{"compound": "CaF2", "space_group": "Fm-3m", "system": "Si on Ca's site", "method": "DD-RSH-CAM", "photoluminescence linewidth at room temperature for recombination of a valence-band hole with the defect in charge state -1 [eV]": 0.93}
{"compound": "diamond (carbon)", "system": "argon interstitial defect (Ar_i)", "method": "HSE", "remark": "the carriers may be the host's own; a lower state may be missing; this method missed its lab check on levels", "emission bandwidth at room temperature for electron capture by a center of charge +1 [eV]": 0.36}
{"compound": "greenockite (cadmium monosulfide)", "system": "iron-for-cadmium substitution (FeCd)", "method": "HSE", "remark": "this method missed its lab check on levels", "emission bandwidth at room temperature for electron capture by a center of charge +1 [eV]": 0.35}
{"compound": "alpha-trisilicon tetranitride", "space_group": "P31c", "system": "chromium interstitial defect (Cr_i)", "method": "HSE", "remark": "a lower state may be missing; this method missed its lab check on levels", "emission bandwidth at room temperature for electron capture by a center of charge +2 [eV]": 0.68}
{"compound": "cristobalite-like germanium(IV) selenide", "space_group": "I-42d", "system": "carbon-for-selenium substitution (CSe)", "method": "DD-RSH-CAM", "photoluminescence linewidth at room temperature for recombination of a valence-band hole with the defect in charge state -2 [eV]": 0.37}
{"compound": "diamond-cubic germanium", "space_group": "Fd-3m", "system": "iron interstitial defect (Fe_i)", "method": "DD-RSH-CAM", "remark": "an unsure finite-size correction; a lower state may be missing; a charge may not be stable; this method missed its lab check on levels", "emission bandwidth at room temperature for electron capture by a center of charge +2 [eV]": 0.13}
{"compound": "corundum-type gallium sesquioxide", "system": "manganese-for-gallium substitution (MnGa)", "method": "DD-RSH-CAM", "remark": "this method missed its lab check on levels", "emission bandwidth at room temperature for electron capture by a center of charge +1 [eV]": 0.86}
{"compound": "YAG (yttrium aluminium garnet)", "space_group": "Ia-3d", "system": "sodium interstitial defect (Na_i)", "method": "HSE", "remark": "a lower state may be missing; the carriers may be the host's own; this method missed its lab check on levels", "photoluminescence linewidth at room temperature for recombination of a valence-band hole with the defect in charge state 0 [eV]": 0.66}
{"compound": "zincblende carborundum", "system": "zinc-for-carbon substitution (ZnC)", "method": "HSE", "emission bandwidth at room temperature for electron capture by a center of charge +2 [eV]": 0.45}
{"compound": "HfZrO4", "space_group": "P21", "system": "La on Zr's site, an ordered alloy", "method": "HSE", "remark": "a charge may not be stable; not checked against measurements", "emission bandwidth at room temperature for electron capture by a center of charge 0 [eV]": 0.83}
{"compound": "h-BN", "space_group": "P63/mmc", "system": "interstitial C", "method": "HSE", "remark": "a lower state may be missing; this method missed its lab check on levels", "emission bandwidth at room temperature for electron capture by a center of charge 0 [eV]": 0.65}
{"compound": "HfO2", "space_group": "Pca21", "system": "Ag on Hf's site", "method": "DD-RSH-CAM", "emission bandwidth at room temperature for electron capture by a center of charge -2 [eV]": 0.73}
{"compound": "zinc-blende AlP", "space_group": "F-43m", "system": "interstitial Mo", "method": "HSE", "remark": "a lower state may be missing; this method missed its lab check on levels", "photoluminescence linewidth at room temperature for recombination of a valence-band hole with the defect in charge state 0 [eV]": 0.26}
{"compound": "monoclinic ordered In0.125Al0.875N", "space_group": "Cm", "system": "calcium-for-aluminum substitution (CaAl), chemically ordered alloy, 2a site, 4 N neighbors, mean bond length 1.91 Å", "method": "DD-RSH-CAM", "remark": "this method missed its lab check on levels", "emission bandwidth at room temperature for electron capture by a center of charge 0 [eV]": 0.58}
{"compound": "cubic yttrium sesquioxide", "space_group": "Ia-3", "system": "aluminum interstitial defect (Al_i)", "method": "DD-RSH-CAM", "remark": "a lower state may be missing; this method missed its lab check on levels", "photoluminescence linewidth at room temperature for recombination of a valence-band hole with the defect in charge state +2 [eV]": 0.66}
{"compound": "cubic strontium titanium trioxide", "system": "tungsten interstitial defect (W_i)", "method": "HSE", "remark": "a lower state may be missing; an unsure finite-size correction; this method missed its lab check on levels", "photoluminescence linewidth at room temperature for recombination of a valence-band hole with the defect in charge state +5 [eV]": 0.64}
{"compound": "sapphire (aluminum(III) oxide)", "system": "manganese interstitial defect (Mn_i)", "method": "DD-RSH-CAM", "remark": "a lower state may be missing; this method missed its lab check on levels", "photoluminescence linewidth at room temperature for recombination of a valence-band hole with the defect in charge state +1 [eV]": 0.89}
{"compound": "cubic aluminium antimonide", "system": "chromium-for-aluminum substitution (CrAl)", "method": "DD-RSH-CAM", "remark": "may be too deep; this method missed its lab check on levels", "emission bandwidth at room temperature for electron capture by a center of charge 0 [eV]": 0.22}
{"compound": "wurtzite GaN", "space_group": "P63mc", "system": "C on N's site", "method": "DD-RSH-CAM", "remark": "this method missed its lab check on levels", "emission bandwidth at room temperature for electron capture by a center of charge 0 [eV]": 0.51}
{"compound": "magnesium aluminium oxide spinel", "system": "chromium-for-magnesium substitution (CrMg)", "method": "HSE", "remark": "this method missed its lab check on levels", "photoluminescence linewidth at room temperature for recombination of a valence-band hole with the defect in charge state 0 [eV]": 0.82}
{"compound": "2H-MoSe2", "space_group": "P63/mmc", "system": "interstitial B", "method": "DD-RSH-CAM", "remark": "a lower state may be missing; this method missed its lab check on levels", "photoluminescence linewidth at room temperature for recombination of a valence-band hole with the defect in charge state -1 [eV]": 0.35}
{"compound": "ferroelectric lithium metaniobate", "space_group": "R3c", "system": "hydrogen interstitial defect (H_i)", "method": "DD-RSH-CAM", "remark": "a lower state may be missing; not checked against measurements", "photoluminescence linewidth at room temperature for recombination of a valence-band hole with the defect in charge state 0 [eV]": 0.76}
{"compound": "zincite (zinc monoxide)", "system": "arsenic-for-oxygen substitution (AsO)", "method": "HSE", "remark": "not checked against measurements", "photoluminescence linewidth at room temperature for recombination of a valence-band hole with the defect in charge state -1 [eV]": 0.47}
{"compound": "w-aluminium nitride", "system": "sodium-for-aluminum substitution (NaAl)", "method": "HSE", "emission bandwidth at room temperature for electron capture by a center of charge -1 [eV]": 0.62}